Computed values

HSE06 hybrid DFT run on monoclinic HfO2 in P21/c, S on O's site next to interstitial N (remark: S_O–N_i(+8) may not be converged; S_O–N_i can rearrange into a lower defect; the host may rearrange around S_O(+6); S_O(+6) may not be converged; N_i can rearrange into a lower defect; a level of S_O–N_i may be missing) finished: complex binding energy for S_O^{••••••} + N_i^{••} → (S_O–N_i)^{••••••••} (isolated defects minus complex) = -1.82 eV
r2SCAN with HSE06 band edges run on Ba3Si2B6O16 in P-1, Al replacing Si (Al_Si) (remark: further charges may be stable) finished: E(-/0) - E_VBM = 1.58 eV, E_CBM - E(-/0) = 5.79 eV
r2SCAN with HSE06 band edges run on cubic HfW2O8, Cl replacing O (Cl_O), site 4a at 0.48 0.48 0.48, in the growth that favours it most (remark: further charges may be stable) finished: defect formation energy ΔH_D,q (q = +1, E_F = E_V) = -2.82 eV, defect formation energy ΔH_D,q (q = 0, E_F = E_V) = 1.05 eV
r2SCAN+rVV10 with HSE06 band edges run on CsAs2Se3 in Pnma, Cl replacing Se (Cl_Se), site 4c at 0.09 0.25 0.59 finished: number of unpaired electrons (q = +1) = 0.00, number of unpaired electrons (q = 0) = 1, number of unpaired electrons (q = -1) = 0.00